{"formula": "PdPt2Zn3", "sg": "P4/mmm", "xc": "r²SCAN", "plasma energy [eV]": 7.3, "root mean square Fermi speed [×10⁶ m/s]": 1.18, "coupling weighted logarithmic mean phonon energy [meV]": 12, "coupling weighted root mean square phonon energy [meV]": 15, "lambda times mean square phonon energy [meV²]": 37, "phonon energy below which half of lambda lies [meV]": 12}
{"formula": "Sc2CoNiAl", "sg": "#44", "xc": "r²SCAN", "plasma energy [eV]": 4.3, "root mean square Fermi speed [×10⁶ m/s]": 0.41, "states of both spins at Fermi level [per eV per atom]": 0.67, "electron phonon coupling lambda": 0.41, "transport electron phonon coupling": 0.40, "phonon energy below which half of the transport coupling lies [meV]": 20}
{"formula": "Sc4InS2", "sg": "#63", "xc": "r²SCAN", "plasma energy (a) [eV]": 3.4, "plasma energy (b) [eV]": 2.7, "plasma energy (c) [eV]": 1.8}
{"formula": "CrB-type ThRu", "xc": "PBEsol + SOC", "plasma energy [eV]": 3.7, "root mean square Fermi speed [×10⁶ m/s]": 0.42, "states of both spins at Fermi level [per eV per atom]": 0.64, "electron phonon coupling lambda": 0.37, "transport electron phonon coupling": 0.39, "phonon energy below which half of the transport coupling lies [meV]": 12}
{"formula": "WRh3", "sg": "#194", "xc": "r²SCAN", "plasma energy [eV]": 4.5, "root mean square Fermi speed [×10⁶ m/s]": 0.38, "states of both spins at Fermi level [per eV per atom]": 0.78, "electron phonon coupling lambda": 0.41, "transport electron phonon coupling": 0.40, "phonon energy below which half of the transport coupling lies [meV]": 21}
{"formula": "PdAuBi2", "sg": "#164", "xc": "PBEsol + SOC", "plasma energy [eV]": 5.4, "root mean square Fermi speed [×10⁶ m/s]": 0.81, "states of both spins at Fermi level [per eV per atom]": 0.40, "electron phonon coupling lambda": 0.48, "transport electron phonon coupling": 0.48, "phonon energy below which half of the transport coupling lies [meV]": 7.8}
{"formula": "CaPt3P", "sg": "#129", "xc": "r²SCAN", "plasma energy (a) [eV]": 3.4, "plasma energy (c) [eV]": 4.3}
{"formula": "Hf3Se2", "sg": "#139", "xc": "PBEsol + SOC", "plasma energy [eV]": 3.5, "root mean square Fermi speed [×10⁶ m/s]": 0.55, "coupling weighted logarithmic mean phonon energy [meV]": 11, "coupling weighted root mean square phonon energy [meV]": 13, "lambda times mean square phonon energy [meV²]": 51, "phonon energy below which half of lambda lies [meV]": 10}